Calculated properties

compound	space group	system	functional	remark	magnetic moment per atom [μ_B/atom]
SrNiMnAs2	I-4m2, no. 119	-	PBEsol	-	0.58
antiperovskite Fe3AlC	-	ε_[001] = +1.5%, uniaxial	PBEsol	-	0.59
RuRhCo2	R-3m, no. 166	-	PBE	-	0.68
CuZnS2	P-6m2, no. 187	-	LDA	doubtful: differences from other cells or methods may come from unequal k-meshes, smearings or other settings	0.00
MnPbF6	P4/mmm	-	LDA+U	-	0.49
CoBrCl	-	sheet, +1% biaxial strain in its plane	PW91	-	1.00
Ca2CuNiO6	P4/mmm	-	PBEsol	-	0.14
CuNiO4	-	sheet, strained +3% along both in-plane axes	HSE06	-	0.17
Ni2ZnPb	Fm-3m	on the lattice of Ni2ZnGe	PBE	-	0.00
TiNbO4	P-4m2, no. 115	-	PBEsol	-	0.15
Sr2MnPtO6	P4/mmm, no. 123	-	PBE	-	0.32
Co4Al3Si	R3, no. 146	under biaxial strain of +0.8% in the (0001) plane	LDA	-	0.21